Simulation summary

TiRbCl4 (#15)
functional: HSE06
computed band gap Eg: 2.7 eV

Hg2AgK3F9 (#164)
functional: HSE06
computed band gap Eg: 0.0 eV

AlBa2SbO6 (#225)
functional: HSE06
computed band gap Eg: 3.3 eV

CsRbF3 (Cm)
functional: HSE06
computed band gap Eg: 3.2 eV

NaCdBF6 (#5)
functional: HSE06
computed band gap Eg: 6.3 eV

Gd5Si3 (#193)
functional: r2SCAN
computed band gap Eg: 0.0 eV

Bi2Zn2Ba2O (#194)
functional: HSE06
computed band gap Eg: 0.4 eV

Sr4N2ClF (#166)
functional: HSE06
computed band gap Eg: 2.7 eV